Computed values

CuAg2 (Fmmm) | r2SCAN+D3(BJ)+SOC (remark: doubtful: the cells may differ in a second way, such as a distortion that only some of them made, so their differences needn't come from the stated change) | volume 15.0 Å³ per atom